Calculated properties

We ran PBEsol on r2SCAN geometries on one impact of a neutral 50 eV Ar atom on H/Si(100)-(2×1) (two H per dimer, one on each atom) (incident at 75° from the normal, on a line that passes 1.98 Å from H 1.4 Å above the top and 1.01 Å from H 1.4 Å above the top, slab at 0 K, at the moment of the greatest force on the projectile) (remark: not checked against measurements; one trajectory, not a mean) and found that its potential energy (relative to the slab at rest and the projectile far away) is 2.25 eV.
We ran DFT-r2SCAN on one impact of a neutral 25 eV Ar atom on OCH3-functionalized α-cristobalite SiO2(101) at 4.9 nm⁻² (incident along the normal, on a line that passes 2.00 Å from H 1.9 Å above the top and 1.51 Å from H 0.6 Å above the top, slab at 0 K, at the moment of the greatest force on the projectile) (remark: not checked against measurements; one trajectory, not a mean) and found that its potential energy (relative to the slab at rest and the projectile far away) is 12.81 eV.
We ran PBEsol on r2SCAN geometries on one impact of a neutral 5 eV Cl atom on reconstructed clean β-Si3N4(0001) (incident along the normal, aimed at a point 0.1 Å from the highest Si atom, on a line that passes 0.10 Å from Si 0.6 Å below the top and 1.66 Å from N at the top, slab at 0 K, at the moment of the greatest force on the projectile) (remark: not checked against measurements; one trajectory, not a mean) and found that its potential energy (relative to the slab at rest and the projectile far away) is 2.55 eV.